* YAu2In [Fm-3m, #225], using the ZrAu2In cell parameters: WC calculated energy band gap 0.0 eV